Computed values

TPSS gives a neutral Si vacancy defect in CsCl-type osmium monosilicide (supercell of 32 atoms) an electronic DOS in a window of about ±0.4 eV centered on the Fermi energy of 0.366 states/eV per atom.

SevenNet-0 (machine-learned potential) gives Au5Ir in P-1 a V/N of 17.4 Å^3/atom.